First-principles data

1. Al2MnGe(001) surface (Cmcm, No. 63), d_slab = 11.8 Å: DFT-PBEsol net magnetic moment μ 0.1 Bohr magnetons per atom
2. TaTiMn4Al2 (P4/mmm): TM (remark: doubtful) net magnetic moment μ 0.6 Bohr magnetons per atom
3. TlMoOI4 (C2, No. 5), freestanding sheet, 1-layer slab: DFT-HSE06 (remark: not the ground state) net magnetic moment μ 0.1 Bohr magnetons per atom
4. NpAs (Fm-3m), (001) surface, 5.7 Å film: DFT-PBEsol net magnetic moment μ 2.0 Bohr magnetons per atom
5. CoFe5(11-20) surface (P-3m1, No. 164), d_slab = 5.9 Å: HSE12s net magnetic moment μ 2.8 Bohr magnetons per atom
6. MnFeAs (P-62m), (10-10) surface, 10.7 Å film: DFT-PBEsol net magnetic moment μ 1.6 Bohr magnetons per atom
7. NiFe2Mn(11-20) surface (R-3m, No. 166), d_slab = 3.6 Å: DFT-PBEsol (remark: doubtful) net magnetic moment μ 1.8 Bohr magnetons per atom
8. Fe2ThGe2(101) surface (I4/mmm, No. 139), d_slab = 11.3 Å: DFT-r2SCAN net magnetic moment μ 0.9 Bohr magnetons per atom
9. Ga4Co5Cr(110) surface (P4/mmm, No. 123), d_slab = 4.0 Å: DFT-PBEsol net magnetic moment μ 0.3 Bohr magnetons per atom
10. FeHf4(100) surface (I4/m, No. 87), d_slab = 3.8 Å: r²SCAN+rVV10 net magnetic moment μ 0.3 Bohr magnetons per atom
11. Co3Pt2Ni3 (Pmmm): DFT-PBEsol net magnetic moment μ 1.0 Bohr magnetons per atom
12. Ti3CrN4 (Cmmm): MS0 net magnetic moment μ 0.2 Bohr magnetons per atom
13. PtCoF6(10-10) surface (R-3, No. 148), d_slab = 7.2 Å: r²SCAN+rVV10 net magnetic moment μ 0.5 Bohr magnetons per atom
14. FeTi5N6(010) surface (C2/m, No. 12), d_slab = 8.9 Å: DFT-r2SCAN (remark: not the ground state) net magnetic moment μ 0.3 Bohr magnetons per atom
15. MnPd4Cu2Ni2 (Imm2): DFT-r2SCAN net magnetic moment μ 0.7 Bohr magnetons per atom
16. GaCoFeCr(110) surface (F-43m, No. 216), d_slab = 6.0 Å: DFT-PBEsol (remark: doubtful) net magnetic moment μ 0.3 Bohr magnetons per atom
17. AlNiS2(110) surface (I-42d, No. 122), d_slab = 7.3 Å: DFT-r2SCAN net magnetic moment μ 0.2 Bohr magnetons per atom
18. vanadium dioxide (Cmcm, No. 63): WC net magnetic moment μ 0.3 Bohr magnetons per atom
19. TaMn4Al3 (P4/mmm): SOGGA net magnetic moment μ 0.9 Bohr magnetons per atom
20. Ni2CoB(110) surface (Cmcm, No. 63), d_slab = 10.3 Å: DFT-r2SCAN net magnetic moment μ 0.5 Bohr magnetons per atom
21. Ru2CoCuAl4, (110) film, about 8 Å thick, with Ir for the outermost Al: optPBE-vdW net magnetic moment μ 0.1 Bohr magnetons per atom
22. GaMn4C2As(11-20) surface (P-6m2, No. 187), d_slab = 7.3 Å: DFT-HSE06 net magnetic moment μ 1.4 Bohr magnetons per atom
23. CuO2Br, (11-20) surface slab, thickness t ≈ 9 Å (ordered-cell indices): DFT-PBEsol net magnetic moment μ 0.0 Bohr magnetons per atom
24. Ni2Pt(100) surface (C2/m, No. 12), d_slab = 7.7 Å: N12 net magnetic moment μ 0.6 Bohr magnetons per atom
25. Pt2Ni (I4/mmm), (001) surface, 5.5 Å film: DFT-PBEsol net magnetic moment μ 0.5 Bohr magnetons per atom
26. V3CaO8 (C2/m, No. 12): DFT-HSE06 net magnetic moment μ 0.1 Bohr magnetons per atom
27. hcp cobalt(0001) surface (P6_3/mmc, No. 194), d_slab = 17.9 Å: DFT-PBEsol net magnetic moment μ 1.6 Bohr magnetons per atom
28. CoRhMnSi (F-43m, No. 216): DFT-PBEsol net magnetic moment μ 1.2 Bohr magnetons per atom
29. RhIr2Fe(100) surface (I-4m2, No. 119), d_slab = 5.6 Å: optB88-vdW net magnetic moment μ 0.8 Bohr magnetons per atom
30. Fe3Co3Pt (I4mm): DFT-PBEsol net magnetic moment μ 1.9 Bohr magnetons per atom
31. InNiCoSb (Pmma, No. 51): PBEsol+SOC net magnetic moment μ 0.2 Bohr magnetons per atom
32. VMg2I6 (C2/m, No. 12): r²SCAN+rVV10 net magnetic moment μ 0.3 Bohr magnetons per atom